First-principles data

compound  space group  case  theory  unit-cell parameter a [Å]  c [Å]  mass density [g/cm3]  mean nearest-neighbor separation [Å]  distance from ruthenium to the closest atom in its first coordination shell [Å]  longest Ru bond length in the first coordination shell [Å]
Ru3 V2 Y1  P4/mmm  at 3 gigapascals  r2SCAN  3.005  10.13  8.964  2.606  2.499  3.005